compound	symmetry	case	functional	remark	surface energy σ [J/m²]	lab value
Cu3Sn	I4/mmm	(100) surface, 3.8 Å film	hybrid DFT (HSE06)	doubtful: it includes the strain energy of another functional's geometry	0.98	-
Nb2TiV	F-43m	(110)-oriented surface, 4.5 Å film	DFT (PBEsol)	-	2.18	-
AgBiSTe	P4/nmm	(100)-oriented surface, 11.7 Å film	hybrid DFT (HSE06)	doubtful: it includes the strain energy of another functional's geometry	0.18	-
AgScSn	P6_3mc	(10-10)-oriented surface, 11.8 Å film	PET-MAD-S 1.6 (machine-learned potential)	-	1.38	-
Co2AlSi	Fm-3m	(110) surface, 3.9 Å film	DFT (PBEsol)	-	2.01	-
N2NbOY	Pmc2_1	(010)-oriented surface, 12.3 Å film	DFT (PBEsol)	-	0.88	-
AgBiSn	I4mm	(100)-oriented surface, 6.7 Å film	OFR2	doubtful: it includes the strain energy of another functional's geometry	0.45	-
F6HgKLi	P312	(11-20)-oriented surface, 8.1 Å film	DFT (PBEsol)	-	0.18	-
Br6Cs2HgSn	R-3	(11-20)-oriented surface, 12.0 Å film	hybrid DFT (HSE06)	-	0.05	-
Sb6Y5Zr	C2/m	(010)-oriented surface, 12.8 Å film	DFT (PBEsol)	-	1.15	-
Ag2FeLa5	Pbam	(010)-oriented surface, 18.3 Å film	AM05	doubtful: it includes the strain energy of another functional's geometry	0.87	-
AuO	I41/a	(110) surface, 9.6 Å film	PET-OMat-S (machine-learned potential)	-	0.58	-
Cu7Zn2	P-62m	(10-10)-oriented surface, 12.0 Å film	DFT (PBEsol)	-	1.51	-
Pd2Pt8Rh	C2/m	(100)-oriented surface, 6.8 Å film	r2SCAN+SOC	doubtful: it includes the strain energy of another functional's geometry	1.93	-
Ni7Pt3	C2/m	(100)-oriented surface, 12.8 Å film	PET-OMat-S (machine-learned potential)	-	2.16	-
Mg2N3Ta	Cmc2_1	(100)-oriented surface, 15.2 Å film	r2SCAN+D3(BJ)-ATM	-	1.50	-
B4Co2Ta	Immm	(001)-oriented surface, 12.4 Å film	DFT (LDA)	doubtful: it includes the strain energy of another functional's geometry	3.05	-
Co3Mn4Ni	I4/mmm	(100)-oriented surface, 4.0 Å film	PET-OMat-S (machine-learned potential)	-	2.32	-
Sc2RuZn2	I4/mmm	(110) surface, 4.5 Å film	DFT (r2SCAN)	-	1.40	-
Ag8Cu	P-1	(001) surface, 12.2 Å film	hybrid DFT (HSE06)	doubtful: it includes the strain energy of another functional's geometry	0.92	-
CaMg3Cu3	P63/m	(0001) surface, 8.4 Å film	DFT (PBEsol)	-	0.89	-
ClNaO2	C2/c	(010)-oriented surface, 12.9 Å film	hybrid DFT (HSE06)	-	0.17	-
TaAl	I41/amd	(101) surface, 10.7 Å film	optB86b-vdW	doubtful: it includes the strain energy of another functional's geometry	2.25	-
Au3Pd	P6_3/mmc	(0001)-oriented surface, 9.4 Å film	hybrid DFT (HSE06)	doubtful: it includes the strain energy of another functional's geometry	0.94	-
TaPd3	P21/m	(100) surface, 9.5 Å film	EAM (force field)	-	1.39	-
Se	Pm-3m	(111) surface, 16.1 Å film	DFT (r2SCAN)	-	0.43	Se (P3121): mean surface energy 0.291 J/m² (sessile drop)
O3SiZn	R3m	(11-20)-oriented surface, 7.8 Å film	DFT (r2SCAN)	-	-0.01	-
Ga5MnSc6	Immm	(001)-oriented surface, 13.9 Å film	DFT (PBEsol)	-	1.38	-
Sc5HfZn6	Cmmm	(010) surface, 14.0 Å film	r2SCAN+SOC	doubtful: it includes the strain energy of another functional's geometry	1.48	-
HfNb5Ta4	P4/mmm	(101)-oriented surface, 12.9 Å film	DFT (r2SCAN)	-	2.39	-
CuGe2La2Pd	P-6m2	(11-20)-oriented surface, 8.6 Å film	hybrid DFT (HSE06)	doubtful: it includes the strain energy of another functional's geometry	1.27	-
Au3La3Y2	Immm	(010)-oriented surface, 8.0 Å film	hybrid DFT (HSE06)	doubtful: it includes the strain energy of another functional's geometry	0.82	-